DFT results

DFT-LDA run on lead zinc oxide (PbZnO₂) (space group P4/nmm), +3% biaxial strain in the (001) plane, other dimensions held (remark: doubtful: the gap is so narrow that the bands may be inverted) finished: harmonic average of the effective mass of holes over crystal directions = 0.787 m0
GFN1-xTB (tight binding) run on alpha-trisilicon tetranitride (space group P31c), +1.5% shear strain between [1-100] and [0001] (remark: doubtful) finished: harmonic average of the effective mass of holes over crystal directions = 2.415 m0
WC run on InGa2AlO6 (space group R3), -1% biaxial strain in the (0001) plane (remark: doubtful) finished: harmonic average of the effective mass of holes over crystal directions = 1.447 m0
DFT-LDA run on BeCdSi₂P₄ (space group I-4) finished: harmonic average of the effective mass of holes over crystal directions = 0.298 m0
PBE+D3(BJ) run on YTaBr7Cl (space group P1), -1.2% biaxial strain in the (100) plane (remark: doubtful) finished: harmonic average of the effective mass of holes over crystal directions = 2.068 m0
r2SCAN meta-GGA run on BaAl2ZrO6 (space group P4/mmm) finished: harmonic average of the effective mass of holes over crystal directions = 1.873 m0
DFT-LDA run on Ba₂Hf₂N₃Cl₃ (space group P-4m2) (remark: doubtful: the gap is so narrow that the bands may be inverted) finished: harmonic average of the effective mass of holes over crystal directions = 0.590 m0
revTPSS run on calcium titanium trioxide (CaTiO₃) (space group Pm-3m), on the lattice of CaSnO3 (remark: doubtful) finished: harmonic average of the effective mass of holes over crystal directions = 1.261 m0